Calculations on InVO4 [I41/a] with GGA-PBEsol yield a net spin moment of 0.0 μB per atom. Calculations on TiGe₃N₅ [P3m1, #156] with r²SCAN yield a formation enthalpy of -0.5 eV per atom. Calculations on CaAlSbO₄ [Pnma, #62] with r²SCAN yield a formation enthalpy of -2.7 eV per atom. Calculations on Sr3RuO5 [Pcca] with r²SCAN yield a formation enthalpy of -2.5 eV per atom.